triclinic GaZnAgS3 [No. 1] by r²SCAN => onset of strong absorption (10 per μm) 3.282 eV, reflectance at 589 nm 21.08 %, refractive index at 589 nm 2.690, extinction coefficient at 589 nm 0.136, refractive index at 193 nm 2.582, extinction coefficient at 193 nm 1.657
KAlSeS [C2] by AM05 => onset of strong absorption (10 per μm) 4.161 eV, reflectance at 589 nm 13.51 %, refractive index at 589 nm 2.163, extinction coefficient at 589 nm 0.000, refractive index at 193 nm 2.388, extinction coefficient at 193 nm 1.643
monoclinic H2NiSeO5 [No. 15] by MS-B86bl => onset of strong absorption (10 per μm) 4.227 eV, reflectance at 589 nm 10.49 %, refractive index at 589 nm 1.958, extinction coefficient at 589 nm 0.000, refractive index at 193 nm 1.930, extinction coefficient at 193 nm 0.514
cubic SnO2 [No. 205] by TPSS => onset of strong absorption (10 per μm) 3.402 eV, reflectance at 589 nm 15.91 %, refractive index at 589 nm 2.309, refractive index at 193 nm 2.489, extinction coefficient at 193 nm 1.268 [experimental value: SnO2 (tetragonal, P42/mnm): refractive index 1.997 (293 K)]
trigonal AlBaSiH [No. 156] by r²SCAN => onset of strong absorption (10 per μm) 1.540 eV, reflectance at 589 nm 43.53 %, refractive index at 589 nm 4.592, extinction coefficient at 589 nm 1.122, refractive index at 193 nm 0.869, extinction coefficient at 193 nm 1.762
rhombohedral VAg3S3Se [No. 160] by GGA-PBEsol => onset of strong absorption (10 per μm) 1.432 eV, reflectance at 589 nm 27.18 %, refractive index at 589 nm 2.985, extinction coefficient at 589 nm 0.719, refractive index at 193 nm 1.974, extinction coefficient at 193 nm 1.094
LiNbO3-type TiMgO3 [No. 161] by GGA-PBEsol => onset of strong absorption (10 per μm) 3.604 eV, reflectance at 589 nm 18.36 %, refractive index at 589 nm 2.500, extinction coefficient at 589 nm 0.000, refractive index at 193 nm 2.312, extinction coefficient at 193 nm 1.024 [experimental value: TiMgO3 (geikielite (hexagonal), R-3): refractive index 2.19 (mean index)]
monoclinic In2BaO4 [No. 11] by GW (G₀W₀@HSE06) => onset of strong absorption (10 per μm) 5.030 eV, reflectance at 589 nm 9.595 %, refractive index at 589 nm 1.897, extinction coefficient at 589 nm 0.000, refractive index at 193 nm 2.267, extinction coefficient at 193 nm 0.455
Cs2LiAgBr3Cl [P4mm] by HSE => onset of strong absorption (10 per μm) 5.165 eV, reflectance at 589 nm 7.144 %, refractive index at 589 nm 1.730, extinction coefficient at 589 nm 0.000, refractive index at 193 nm 2.117, extinction coefficient at 193 nm 0.278
Ge3AsO4F3 [R3] by HSE => onset of strong absorption (10 per μm) 5.233 eV, reflectance at 589 nm 8.722 %, refractive index at 589 nm 1.838, extinction coefficient at 589 nm 0.000, refractive index at 193 nm 2.090, extinction coefficient at 193 nm 1.137
rhombohedral SnGe3O6 [No. 146] by HSE => onset of strong absorption (10 per μm) 4.310 eV, reflectance at 589 nm 12.05 %, refractive index at 589 nm 2.064, extinction coefficient at 589 nm 0.000, refractive index at 193 nm 2.004, extinction coefficient at 193 nm 0.884
tetragonal TiCdTlCsO4 [No. 82] by GGA-PBEsol => onset of strong absorption (10 per μm) 3.125 eV, reflectance at 589 nm 16.49 %, refractive index at 589 nm 2.368, extinction coefficient at 589 nm 0.000, refractive index at 193 nm 2.044, extinction coefficient at 193 nm 1.365
monoclinic SiSTe [No. 14] by MS0 => onset of strong absorption (10 per μm) 2.894 eV, reflectance at 589 nm 20.99 %, refractive index at 589 nm 2.691, extinction coefficient at 589 nm 0.000, refractive index at 193 nm 2.275, extinction coefficient at 193 nm 1.665
α-cristobalite SiO2, neutral Si vacancy, 24 atoms per supercell by r²SCAN => onset of strong absorption (10 per μm) 1.714 eV, reflectance at 589 nm 11.47 %, refractive index at 589 nm 1.615, extinction coefficient at 589 nm 0.677, refractive index at 193 nm 1.478, extinction coefficient at 193 nm 0.009
LiTiRhPb [F-43m] by GGA-PBEsol => onset of strong absorption (10 per μm) 1.374 eV, reflectance at 589 nm 60.10 %, refractive index at 589 nm 3.908, extinction coefficient at 589 nm 3.884, refractive index at 193 nm 1.290, extinction coefficient at 193 nm 2.155
monoclinic NaSbS2 [No. 12] by r²SCAN => onset of strong absorption (10 per μm) 2.384 eV, reflectance at 589 nm 34.95 %, refractive index at 589 nm 3.837, extinction coefficient at 589 nm 0.445, refractive index at 193 nm 0.837, extinction coefficient at 193 nm 2.277
SeO2 [Pmc21] by mTASK => onset of strong absorption (10 per μm) 5.410 eV, reflectance at 589 nm 9.408 %, refractive index at 589 nm 1.885, extinction coefficient at 589 nm 0.000, refractive index at 193 nm 2.239, extinction coefficient at 193 nm 0.934 [experimental value: SeO2 (P42/mbc): refractive index 1.76 (at 589 nm)]
tetragonal BiLaO2I2 [No. 99] by HSE06+D3 => onset of strong absorption (10 per μm) 3.932 eV, reflectance at 589 nm 17.39 %, refractive index at 589 nm 2.430, extinction coefficient at 589 nm 0.000, refractive index at 193 nm 2.448, extinction coefficient at 193 nm 1.866
monoclinic RhCs4O4 [No. 12] by r²SCAN => onset of strong absorption (10 per μm) 1.943 eV, reflectance at 589 nm 23.15 %, refractive index at 589 nm 2.612, extinction coefficient at 589 nm 0.740, refractive index at 193 nm 1.724, extinction coefficient at 193 nm 0.938
OsGe [P213] by WC => onset of strong absorption (10 per μm) 0.904 eV, reflectance at 589 nm 48.81 %, refractive index at 589 nm 4.568, extinction coefficient at 589 nm 2.166, refractive index at 193 nm 2.648, extinction coefficient at 193 nm 2.915
orthorhombic CuBiSrS3 [No. 63] by HSE => onset of strong absorption (10 per μm) 2.999 eV, reflectance at 589 nm 24.93 %, refractive index at 589 nm 2.994, extinction coefficient at 589 nm 0.000, refractive index at 193 nm 1.979, extinction coefficient at 193 nm 2.523
monoclinic MgP4 [No. 14] by WC => onset of strong absorption (10 per μm) 2.096 eV, reflectance at 589 nm 36.28 %, refractive index at 589 nm 3.968, extinction coefficient at 589 nm 0.476, refractive index at 193 nm 1.693, extinction coefficient at 193 nm 2.841
tetragonal CrSc2O6 [No. 121] by TASK => onset of strong absorption (10 per μm) 2.918 eV, reflectance at 589 nm 18.89 %, refractive index at 589 nm 2.538, extinction coefficient at 589 nm 0.000, refractive index at 193 nm 2.107, extinction coefficient at 193 nm 0.858
Li5ReN4 [Pmmn] by GGA-PBEsol => onset of strong absorption (10 per μm) 3.276 eV, reflectance at 589 nm 20.10 %, refractive index at 589 nm 2.625, extinction coefficient at 589 nm 0.000, refractive index at 193 nm 2.403, extinction coefficient at 193 nm 1.020
ilmenite TiNiO3 by GGA-PBEsol => onset of strong absorption (10 per μm) 2.087 eV, reflectance at 589 nm 30.02 %, refractive index at 589 nm 3.343, extinction coefficient at 589 nm 0.496, refractive index at 193 nm 1.503
tetragonal Mg4CdO5 [No. 82] by r²SCAN => onset of strong absorption (10 per μm) 3.879 eV, reflectance at 589 nm 8.739 %, refractive index at 589 nm 1.839, extinction coefficient at 589 nm 0.000, refractive index at 193 nm 1.777, extinction coefficient at 193 nm 0.197
Cu2ZnGa2S5 [Cm] by GGA-PBEsol => onset of strong absorption (10 per μm) 2.270 eV, reflectance at 589 nm 27.27 %, refractive index at 589 nm 3.131, extinction coefficient at 589 nm 0.394, refractive index at 193 nm 2.491, extinction coefficient at 193 nm 2.176
triclinic SrGe2O5 [No. 2] by r²SCAN => onset of strong absorption (10 per μm) 4.746 eV, reflectance at 589 nm 10.07 %, refractive index at 589 nm 1.929, extinction coefficient at 589 nm 0.000, refractive index at 193 nm 2.133, extinction coefficient at 193 nm 0.379
Zr2TiS3Se3 [R3] by CAM-B3LYP => onset of strong absorption (10 per μm) 3.978 eV, reflectance at 589 nm 22.46 %, refractive index at 589 nm 2.802, extinction coefficient at 589 nm 0.000, refractive index at 193 nm 2.300, extinction coefficient at 193 nm 1.231
SrO2 [Pnma] by DD-RSH-CAM => onset of strong absorption (10 per μm) 7.817 eV, reflectance at 589 nm 5.003 %, refractive index at 589 nm 1.576, extinction coefficient at 589 nm 0.000, refractive index at 193 nm 1.694, extinction coefficient at 193 nm 0.000
orthorhombic BiCa4Te2Br [No. 66] by TM => onset of strong absorption (10 per μm) 2.007 eV, reflectance at 589 nm 30.14 %, refractive index at 589 nm 3.316, extinction coefficient at 589 nm 0.599, refractive index at 193 nm 1.393, extinction coefficient at 193 nm 1.795
orthorhombic K2TlCsS2 [No. 31] by MN12-SX => onset of strong absorption (10 per μm) 2.897 eV, reflectance at 589 nm 16.78 %, refractive index at 589 nm 2.388, extinction coefficient at 589 nm 0.000, refractive index at 193 nm 1.273, extinction coefficient at 193 nm 1.025